## tetragonal Cs$_{2}$KMoOF$_{5}$ in I4mm, no. 107
r²SCAN results
theoretical band gap: 0.65 eV

## rhombohedral AuSn$_{2}$SiAs$_{3}$ in R3m, no. 160
r²SCAN+rVV10 results
V/N: 25.9 Å^3/atom

## triclinic HfSnMoTe$_{6}$ in P1, no. 1
r²SCAN+rVV10 results
E$_{form}$: -0.47 eV atom⁻¹

## rhombohedral Ba$_{3}$Y$_{2}$P$_{4}$ in R32, no. 155
r²SCAN results
E$_{form}$: -1.43 eV atom⁻¹

## Rb8Sr6Lu6SnTe7O42 in R-3
r²SCAN results
G-modulus: 93 GPa
E-modulus: 230 GPa

## TlCuFe2Se2S2 in Ccc2
HSE06 results
theoretical band gap: 1.75 eV

## monoclinic AgTaSb$_{2}$S$_{6}$ in P2$_{1}$/c, no. 14
r²SCAN+rVV10 results
E$_{form}$: -0.48 eV atom⁻¹

## monoclinic LaGa$_{3}$O$_{6}$ in C2, no. 5, treated as non-magnetic
r²SCAN results
V/N: 12.1 Å^3/atom

## CoNi5 in P-62m
r²SCAN results
G-modulus: 89 GPa
E-modulus: 237 GPa

## cubic Co$_{2}$RhSi in F$\bar{4}$3m, no. 216
r²SCAN results
highest magnetic moment on any atom: 1.77 μB
volume magnetization μ$_{0M}$: 0.83 T
magnitude of the spin polarisation P at the Fermi energy: 43 %

## monoclinic FeSnAs in P2$_{1}$/m, no. 11
r²SCAN+rVV10 results
net spin moment: 0.00 Bohr magnetons per atom

## orthorhombic Cu$_{2}$SiSeS$_{2}$ in Imm2, no. 44
r²SCAN results
E$_{form}$: -0.49 eV atom⁻¹

## rhombohedral Ga$_{2}$Ge$_{7}$ in R$\bar{3}$m, no. 166
GGA-PBEsol results
V/N: 22.5 Å^3/atom

## monoclinic SO in P2$_{1}$, no. 4
r²SCAN+rVV10 results
theoretical E$_{g}$^dir: 2.03 eV

## hexagonal TiTaN$_{3}$ in P6$_{3}$/mmc, no. 194
r²SCAN results
E$_{form}$: -1.26 eV atom⁻¹

## orthorhombic HfGa in Cmcm, no. 63, treated as non-magnetic
r²SCAN results
ρ$_{calc}$: 11.16 g cm⁻³
atomisation energy per atom: 5.20 eV atom⁻¹
electronic DOS g(E$_{F}$): 0.454 per eV per atom